Compound; Space group; Theory; Average distance from the Te site to its 3 nearest neighbors [angstrom]
PtNiTe4; P2/m; r²SCAN+D3(BJ); 2.641
monoclinic PdNb2Te6; C2/m, #12; r²SCAN+rVV10; 2.796